DFT results

Calculations on Cs1 K1 S2 (Imm2) with DFT-LDA yield an enthalpy of formation of -1.04 eV per atom.